Computed values

[HSE06 on r²SCAN geometries] AlN (space group P63mc), recoiling N atom, wurtzite structure, bonded to 4 Al, 192-atom cell at 0 K, kicked about 3° off [10-10], 59° from pointing at a bonded neighbour, on a line that passes 0.5 Å from the Al atom 3.6 Å ahead, one trajectory after a recoil of 15.7 eV (remark: not checked against measurements): highest potential energy of any trajectory frame, referenced to the ideal crystal = 13.43 eV
[RPBE on r²SCAN geometries] SiGe (space group F-43m), struck Ge lattice atom, 144-atom simulation box at 0 K, individual trajectory at recoil energy 17.2 eV, 4 bonded Si neighbours, impulse along [-0.08 -1 -0.75] at 33° to the direction towards one of them, Ge atom 3.9 Å forward along the recoil axis and 0.6 Å off it (remark: not checked against measurements): highest potential energy of any trajectory frame, referenced to the ideal crystal = 12.38 eV
[r²SCAN molecular dynamics] silica (SiO2), struck O lattice atom, low-quartz structure, supercell of 180 atoms at 0 K, struck atom bound to 2 Si and launched with 35.7 eV along [-0.37 -0.63 1 -0.83], 23° from the vector to a bonded atom, Si at forward distance 1.5 Å and lateral offset 0.6 Å, one simulation: potential energy relative to the perfect crystal at 313.09 fs = 13.58 eV
[RPBE on r²SCAN geometries] silicon (Si) (space group Fd-3m), struck Si lattice atom, single 14.3 eV recoil along [1 0.47 0.85] in a 144-atom cell at 0 K, 4-fold Si coordination, launched 16° from the vector to a bonded neighbour, initial line of flight passing 0.7 Å from the Si atom 2.3 Å ahead (remark: not checked against measurements): highest potential energy of any trajectory frame, referenced to the ideal crystal = 11.06 eV
[RPBE on r²SCAN geometries] silicon carbide (SiC) (space group P6_3mc), struck Si lattice atom, 4H stacking, struck atom on one of the non-equivalent sites with 4 C first neighbours, 0 K cell of 192 atoms, knocked approx. 3° off the direction opposite a bonded neighbour, 69° from a first-neighbour direction, polar angle 69° from c, C atom 3.2 Å ahead along the recoil line and 1.6 Å off it, individual trajectory with 24.8 eV initial kinetic energy (remark: not checked against measurements): highest potential energy of any trajectory frame, referenced to the ideal crystal = 20.70 eV
[r²SCAN molecular dynamics] MgO (space group Fm-3m), recoiling O atom, bonded to 6 Mg, 184-atom cell at 0 K, kicked about 3° off [211], 33° from pointing at a bonded neighbour, on a line that passes 1.1 Å from the Mg atom 1.8 Å ahead, one trajectory after a recoil of 74 eV (remark: the pseudopotentials are a few % off in the closest collision): potential energy relative to the perfect crystal at 2.64 fs = 5.09 eV, potential energy relative to the perfect crystal at 3.79 fs = 11.74 eV, potential energy relative to the perfect crystal at 5.81 fs = 19.37 eV, potential energy relative to the perfect crystal at 8.47 fs = 15.43 eV, potential energy relative to the perfect crystal at 12.22 fs = 34.56 eV, potential energy relative to the perfect crystal at 18.35 fs = 25.79 eV
[PBEsol on r²SCAN geometries] silicon nitride (Si3N4), struck N lattice atom, β-Si3N4 lattice, recoil atom on a C_3 axis with 3 Si nearest neighbors, 182-atom box at 0 K, launched with 17.2 eV of kinetic energy along [-0.01 0.26 -0.26 -1], 64° off head-on with a bonded neighbor, launch line missing the N atom 2.4 Å ahead by 1.5 Å, single MD run (remark: not checked against measurements): highest potential energy of any trajectory frame, referenced to the ideal crystal = 13.00 eV
[HSE06 on r²SCAN geometries] alumina (Al2O3), struck O lattice atom, corundum structure, PKA coordinated by 4 Al, 190-atom supercell at 0 K, recoil direction [-0.77 -0.23 1 0.05], 53° from the direction to a bonded neighbor, impact parameter 0.6 Å with the O atom 2.5 Å ahead, single trajectory, PKA energy 24.8 eV (remark: not checked against measurements): highest potential energy of any trajectory frame, referenced to the ideal crystal = 19.94 eV
[HSE06 on r²SCAN geometries] gallium arsenide (GaAs) (space group F-43m), struck As lattice atom, single 17.2 eV recoil along [0.32 -0.48 1] in a 144-atom cell at 0 K, 4-fold Ga coordination, launched 26° from the vector to a bonded neighbour, initial line of flight passing 1.1 Å from the Ga atom 2.2 Å ahead (remark: not checked against measurements): highest potential energy of any trajectory frame, referenced to the ideal crystal = 14.61 eV
[PBEsol on r²SCAN geometries] carbon (C) (space group Fd-3m), struck C lattice atom, single 42.8 eV recoil along [-1 -0.32 -0.49] in a 184-atom cell at 0 K, 4-fold C coordination, launched 54° from the vector to a bonded neighbour, initial line of flight passing 0.4 Å from the C atom 2.9 Å ahead (remark: not checked against measurements): highest potential energy of any trajectory frame, referenced to the ideal crystal = 33.62 eV
[HSE06 on r²SCAN geometries] hafnium oxide (HfO2), struck O lattice atom, monoclinic baddeleyite structure, axes a < b < c, β = 99°, bonded to 4 Hf, 192-atom cell at 0 K, kicked along [0.99 -1 -0.94], 71° from pointing at a bonded neighbour, on a line that passes 0.1 Å from the O atom 3.6 Å ahead, one trajectory after a recoil of 14.3 eV (remark: not checked against measurements; may be off, as a trajectory didn't conserve energy well): highest potential energy of any trajectory frame, referenced to the ideal crystal = 12.23 eV
[PBEsol on r²SCAN geometries] Ge (space group Fd-3m), recoiling Ge atom, bonded to 4 Ge, 144-atom cell at 0 K, kicked along [-1 0.19 0], 47° from pointing at a bonded neighbour, on a line that passes 1.5 Å from the Ge atom 4.5 Å ahead, one trajectory after a recoil of 20.6 eV (remark: not checked against measurements): highest potential energy of any trajectory frame, referenced to the ideal crystal = 14.63 eV
[r2SCAN meta-GGA] disilicon dinitride oxide (Si2N2O), struck O lattice atom, sinoite structure, c < b < a, PKA bonded to 2 Si, 200-atom supercell, 0 K, recoil along [0.34 -0.12 -1], 70° from the direction to a bonded neighbor, impact parameter 0.9 Å with the N atom 3.4 Å ahead, single trajectory, PKA energy 10.9 eV (remark: not checked against measurements): highest potential energy of any trajectory frame, referenced to the ideal crystal = 9.58 eV